Holes in strontium hafnate (Imma) was studied in r2SCAN with spin–orbit coupling, where its (S²σ/τ)_max at T = 300 K equals 32 ×10¹⁰ W/(m K² s), its (S²σ/τ)_max at T = 600 K equals 58 ×10¹⁰ W/(m K² s) and its (S²σ/τ)_max at T = 900 K equals 68 ×10¹⁰ W/(m K² s). Within r2SCAN with spin–orbit coupling, electrons in LaAsO3 (P21/m) is found to have a (S²σ/τ)_max at T = 300 K of 8.5 ×10¹⁰ W/(m K² s), a (S²σ/τ)_max at T = 600 K of 21 ×10¹⁰ W/(m K² s) and a (S²σ/τ)_max at T = 900 K of 31 ×10¹⁰ W/(m K² s). Within r2SCAN with spin–orbit coupling, holes in aluminum nitride is found to have a (S²σ/τ)_max at T = 300 K of 7.5 ×10¹⁰ W/(m K² s), a (S²σ/τ)_max at T = 600 K of 26 ×10¹⁰ W/(m K² s) and a (S²σ/τ)_max at T = 900 K of 56 ×10¹⁰ W/(m K² s). N-type carriers in Sr$_4$Zr$_3$O$_{10}$ (I4/mmm) was studied in r2SCAN with spin–orbit coupling, where its maximum PF/τ at 900 K with a Seebeck coefficient of at least 100 μV/K in magnitude equals 27 ×10¹⁰ W/(m K² s). N-type carriers in SrAg$_2$SnSe$_4$ (I222) was studied in HSE06 with spin–orbit coupling, where its (S²σ/τ)_max at T = 300 K equals 6.7 ×10¹⁰ W/(m K² s), its (S²σ/τ)_max at T = 600 K equals 18 ×10¹⁰ W/(m K² s) and its (S²σ/τ)_max at T = 900 K equals 21 ×10¹⁰ W/(m K² s). Holes in Y$_2$AgP$_2$O (C2/m) was studied in r2SCAN with spin–orbit coupling (remark: The undoped crystal's own electrons and holes change the coefficient by 10 μV/K or more up to 10¹⁹ per cm³ at 300 K, up to 10²⁰ at 600 K and up to 10²⁰ at 900 K, and the second set's often at heavier doping and lower temperature too. Those values, of which some even have their sign reversed, hang on the gap, and on giving electrons and holes the same relaxation time. r2SCAN usually makes a gap too narrow. HSE06 gives these bands a gap of 0.35 eV), where its (S²σ/τ)_max at T = 300 K equals 11 ×10¹⁰ W/(m K² s), its (S²σ/τ)_max at T = 600 K equals 23 ×10¹⁰ W/(m K² s) and its (S²σ/τ)_max at T = 900 K equals 35 ×10¹⁰ W/(m K² s). Within HSE06 with spin–orbit coupling, n-type carriers in CuGaSeS (I2$_1$2$_1$2$_1$) is found to have a (S²σ/τ)_max at T = 300 K of 1.6 ×10¹⁰ W/(m K² s), a (S²σ/τ)_max at T = 600 K of 4.2 ×10¹⁰ W/(m K² s) and a (S²σ/τ)_max at T = 900 K of 7.5 ×10¹⁰ W/(m K² s). Electrons in HgZnO2 (R-3m) was studied in r2SCAN with spin–orbit coupling (remark: The undoped crystal's own electrons and holes change the coefficient by 10 μV/K or more up to 10¹⁸ per cm³ at 900 K, and the second set's often at heavier doping and lower temperature too. Those values hang on the gap, and on giving electrons and holes the same relaxation time. r2SCAN usually makes a gap too narrow. HSE06 gives these bands a gap of 2.28 eV), where its (S²σ/τ)_max at T = 300 K equals 8.8 ×10¹⁰ W/(m K² s), its (S²σ/τ)_max at T = 600 K equals 30 ×10¹⁰ W/(m K² s) and its (S²σ/τ)_max at T = 900 K equals 59 ×10¹⁰ W/(m K² s). Holes in BaYSe2F (P4/mmm) was studied in HSE06 with spin–orbit coupling, where its (S²σ/τ)_max at T = 300 K equals 9.1 ×10¹⁰ W/(m K² s), its (S²σ/τ)_max at T = 600 K equals 30 ×10¹⁰ W/(m K² s) and its (S²σ/τ)_max at T = 900 K equals 54 ×10¹⁰ W/(m K² s). Holes in AgBiMo$_2$O$_8$ (I$\bar{4}$m2) was studied in r2SCAN with spin–orbit coupling, where its (S²σ/τ)_max at T = 300 K equals 7.4 ×10¹⁰ W/(m K² s), its (S²σ/τ)_max at T = 600 K equals 7.7 ×10¹⁰ W/(m K² s) and its (S²σ/τ)_max at T = 900 K equals 6.4 ×10¹⁰ W/(m K² s). Holes in Au$_2$SnF$_8$ (P$\bar{1}$) was studied in HSE06 with spin–orbit coupling (remark: The holes are so heavy that they may hop rather than move in bands, which the calculation assumes), where its (S²σ/τ)_max at T = 300 K equals 13 ×10¹⁰ W/(m K² s), its (S²σ/τ)_max at T = 600 K equals 11 ×10¹⁰ W/(m K² s) and its (S²σ/τ)_max at T = 900 K equals 8.7 ×10¹⁰ W/(m K² s). Within r2SCAN with spin–orbit coupling, holes in BaBi$_2$O$_5$ (Cmcm) (remark: The undoped crystal's own electrons and holes change the coefficient by 10 μV/K or more up to 10²⁰ per cm³ at 300 K, up to 10²¹ at 600 K and up to 10²¹ at 900 K, and the second set's often at heavier doping and lower temperature too. Those values, of which some even have their sign reversed, hang on the overlap, and on giving electrons and holes the same relaxation time. r2SCAN can close a real gap. HSE06 gives these bands no gap) is found to have a (S²σ/τ)_max at T = 300 K of 15 ×10¹⁰ W/(m K² s), a (S²σ/τ)_max at T = 600 K of 31 ×10¹⁰ W/(m K² s) and a (S²σ/τ)_max at T = 900 K of 29 ×10¹⁰ W/(m K² s).